The etch step (*O)2SiF2 + HCl(g) + H2O(g) → (*O)SiClF2 + *OH + H2O(g) (HCl breaking the Si-O back bond, with H2O as the proton's relay; once the site has reacted with 1 HF) on hydroxylated (101) surface of α-cristobalite SiO2 with 4.9 single silanol groups nm⁻² (in-plane supercell area: 1.63 nm2) was studied in rev-vdW-DF2//r2SCAN+rVV10 (remark: r2SCAN+rVV10 missed its lab check on barriers; a higher saddle may lie on the way; the saddle covers only a later part of the step; the saddle covers only part of the step), where its transition-state energy relative to the initial state of the path equals 1.02 eV, its E_TS − E_separated reactants equals 0.07 eV and its transition-state energy relative to the adsorbed products equals 0.34 eV.
The reaction GeH3* + H* → GeH2* + H2(g) (elimination from an adsorbed fragment; the group's H leaves with the other site's H, and its Ge atom bonds to that site) at two neighbouring rebonded atoms at a step's foot (Si-GeH3 and Si-H) on stepped Si(001)-(2×1) with rebonded SB steps, H-terminated except at the reaction site (4.73 nm² simulation cell) was studied in HSE06-D3(BJ)//r2SCAN+rVV10 with a CCSD(T) cluster correction (remark: not checked against measurements), where its activation energy equals 3.07 eV and its energy barrier of the reverse surface reaction, from adsorbed products equals 1.96 eV.